According to DFT-r2SCAN, GaLa$_{3}$ (Pm-3m, No. 221) has a volume of 30 Å³ per atom.